Calculated properties

Cd2O5Te (Cmcm, #63); r2SCAN meta-GGA; density: 6.19 g/cm³; energy above competing phases: 51 meV/atom; cohesive energy: 3.54 eV/atom
Hf2Os8Sc4TaW (P4/mmm, #123); r2SCAN meta-GGA; density: 15.47 g/cm³; energy above competing phases: -7 meV/atom; cohesive energy: 7.42 eV/atom; states at Fermi level: 0.19 per eV per atom
NaLa2Y (R-3m); r2SCAN meta-GGA; density: 4.36 g/cm³; cohesive energy: 3.20 eV/atom; states at Fermi level: 0.70 per eV per atom
4H-gallium phosphide (P6_3mc, #186); r2SCAN meta-GGA; density: 4.13 g/cm³; energy above competing phases: -454 meV/atom; cohesive energy: 3.63 eV/atom; vs expt.: GaP (F-43m): cohesive energy = 165.8 kcal/mol; GaP (zincblende, F-43m): density = 4.13 g/cm³ (300 K)
CaCo2NiO6 (Cm, #8); r2SCAN meta-GGA; density: 4.67 g/cm³; energy above competing phases: -18 meV/atom; cohesive energy: 5.02 eV/atom
PoSe3 (Cmcm); optB86b-vdW; density: 6.59 g/cm³; energy above competing phases: 88 meV/atom; states at Fermi level: 0.04 per eV per atom
AlB8Mg2Ti (Pmmm, #47); r2SCAN meta-GGA; density: 3.24 g/cm³; energy above competing phases: 32 meV/atom; cohesive energy: 5.49 eV/atom; states at Fermi level: 0.14 per eV per atom
AgSe2Zn (P-4m2, #115); r2SCAN meta-GGA; density: 5.69 g/cm³; energy above competing phases: 103 meV/atom; cohesive energy: 2.73 eV/atom; states at Fermi level: 0.48 per eV per atom
Nb7O21Sr6 (R-3, #148); r²SCAN+rVV10; density: 5.58 g/cm³; energy above competing phases: 1 meV/atom; cohesive energy: 6.67 eV/atom; states at Fermi level: 0.22 per eV per atom
Bi7Cl32Li7PbZn (P-4, #81); r²SCAN+rVV10; density: 4.28 g/cm³; energy above competing phases: 22 meV/atom; cohesive energy: 3.06 eV/atom
N2NbSc (C2/m, #12), spin polarisation off; r2SCAN meta-GGA; density: 6.31 g/cm³; cohesive energy: 6.75 eV/atom; states at Fermi level: 0.297 per eV per atom
LiGaTiGeO6 (R3); DFT (PBEsol); density: 5.04 g/cm³; energy above competing phases: 50 meV/atom
pyrochlore lanthanum dititanate; r2SCAN meta-GGA; density: 5.69 g/cm³; cohesive energy: 6.95 eV/atom; vs expt.: La2Ti2O7 (P21): density = 5.6 g/cm³
LaOSe (P-3m1); r²SCAN+rVV10; density: 5.72 g/cm³; cohesive energy: 5.89 eV/atom
AlCdInTe4 (I-4, #82); r²SCAN+rVV10; density: 5.38 g/cm³; energy above competing phases: -4 meV/atom; cohesive energy: 3.03 eV/atom
Mg3Si2Te6 (R-3, #148); r²SCAN+rVV10; density: 4.70 g/cm³; energy above competing phases: -13 meV/atom; cohesive energy: 3.35 eV/atom
Cs2HfTaON3 (Pbca); r2SCAN meta-GGA; density: 6.57 g/cm³; energy above competing phases: 23 meV/atom; cohesive energy: 5.70 eV/atom
O3Rb2Sn2 (I2_13, #199); r2SCAN meta-GGA; density: 4.66 g/cm³; energy above competing phases: -62 meV/atom; cohesive energy: 3.93 eV/atom
PtAlO2 (R-3m); r2SCAN meta-GGA; density: 10.17 g/cm³; cohesive energy: 5.94 eV/atom; states at Fermi level: 0.124 per eV per atom
indium fluoride (InF3) (R-3c, #167); r2SCAN meta-GGA; density: 4.83 g/cm³; energy above competing phases: -920 meV/atom; cohesive energy: 4.04 eV/atom; vs expt.: density = 4.39 g/cm³ (hexagonal, 298 K), cohesive energy = 4.31 eV per atom (heats of formation)
MgAs2Te2Se2 (Pnma); vdW-DF-cx; density: 5.19 g/cm³; energy above competing phases: 100 meV/atom
AlN3OSi2 (P2_1/m, #11); r2SCAN meta-GGA; density: 3.11 g/cm³; energy above competing phases: 68 meV/atom; cohesive energy: 6.03 eV/atom; vs expt.: AlN3OSi2 (β, P63/m): density = 3.112 g/cm³ (calculated from lattice parameters)
Ag5Ca (F-43m, #216); DFT (PBEsol); density: 8.34 g/cm³; energy above competing phases: 15 meV/atom; states at Fermi level: 0.40 per eV per atom
trifluorosulfonium tetrafluoroborate ((SF3)(BF4)) (R3, #146); optB86b-vdW; density: 1.94 g/cm³